Simulation summary

DFT-HSE06 gives Ag<sub>2</sub>AsCuS<sub>4</sub> (001) (space group I-4, No. 82) (outermost layer Cu (out of AgCu), subsurface 2 S, from the bulk band edges) a CBM depth below vacuum of 4.45 eV.

DFT-r2SCAN gives BaH<sub>3</sub>NaPd (10-11) (space group P6<sub>3</sub>/mmc, No. 194) (outermost layer half a plane of Na, subsurface BaH, from the bulk band edges) a CBM depth below vacuum of 0.77 eV.

DFT-r2SCAN gives B<sub>2</sub>Ba<sub>2</sub>MgO<sub>6</sub> (01-15) (space group R-3m, No. 166) (outermost layer O, subsurface 2 O, from the bulk band edges) a CBM depth below vacuum of -0.53 eV.

DFT-HSE06 predicts that LaMnOSb (101) (space group P4/nmm, No. 129) (outermost layer Sb, subsurface MnO, from the bulk band edges) has a CBM depth below vacuum of 3.70 eV.

DFT-HSE06 predicts that H<sub>8</sub>N<sub>4</sub>TeZn (001) (space group P2<sub>1</sub>, No. 4) (outermost layer H, subsurface H (out of HTe), NH (out of N<sub>2</sub>H<sub>3</sub>), N, half a plane of H, NH<sub>2</sub> (out of N<sub>2</sub>H<sub>3</sub>), H, Te (out of HTe) and Zn, from the bulk band edges) has a CBM depth below vacuum of 0.58 eV.

DFT-r2SCAN gives Ca<sub>5</sub>Cu<sub>6</sub>O<sub>12</sub> (001) (space group P2/c, No. 13) (outermost layer O, subsurface Ca, from the bulk band edges) a CBM depth below vacuum of 4.51 eV.

r2SCAN+rVV10 gives C<sub>6</sub>H<sub>7</sub>BrN<sub>2</sub>O<sub>3</sub>Pb (100) (space group P2<sub>1</sub>/c, No. 14) (outermost layer Br, subsurface H, from the bulk band edges) a CBM depth below vacuum of 4.21 eV.

DFT-r2SCAN gives GeO<sub>2</sub> (010) (space group Pna2<sub>1</sub>, No. 33) (outermost layer O, subsurface Ge, O and O, from the bulk band edges) a CBM depth below vacuum of 5.76 eV.

DFT-r2SCAN gives MgSSeZn (10-14) (space group R3m, No. 160) (outermost layer Zn, subsurface SeS, from the bulk band edges) a CBM depth below vacuum of 3.51 eV.

DFT-r2SCAN predicts that K<sub>4</sub>Na<sub>2</sub>O<sub>15</sub>Si<sub>6</sub> (100) (space group C2/c, No. 15) (outermost layer half a plane of K, subsurface O, from the bulk band edges) has a CBM depth below vacuum of 0.35 eV.

DFT-r2SCAN predicts that the (001) surface of NaSrBO3 (space group P21/c) (ending in Na over O, from the bulk band edges) has a CBM depth below vacuum of -0.27 eV.

r2SCAN+rVV10 predicts that AuCaTe<sub>3</sub>Y (100) (space group P2<sub>1</sub>/m, No. 11) (outermost layer Te, subsurface Au, from the bulk band edges) has a CBM depth below vacuum of 5.08 eV.

r2SCAN+U gives the (001) surface of SrAg2MnV2O8 (space group C2/c) (ending in half a plane of SrO2 over V, from the bulk band edges) a CBM depth below vacuum of 2.67 eV.

r2SCAN+rVV10 predicts that C<sub>10</sub>H<sub>12</sub>Br<sub>4</sub>N<sub>2</sub>Pb (010) (space group C2/m, No. 12) (outermost layer half a plane of Br, subsurface 4 H, from the bulk band edges) has a CBM depth below vacuum of 5.60 eV.

DFT-HSE06 predicts that O<sub>3</sub>SrTi (011) (space group Imma, No. 74) (outermost layer SrO<sub>2</sub>, subsurface Ti, from the bulk band edges) has a CBM depth below vacuum of 2.34 eV. Experiment gives O3SrTi (Pm-3m) an electron affinity of 3.9 eV.

DFT-r2SCAN predicts that GeO<sub>8</sub>Y<sub>4</sub> (110) (space group Pnma, No. 62) (outermost layer O, subsurface YO, O and 2 O, from the bulk band edges) has a CBM depth below vacuum of 2.21 eV.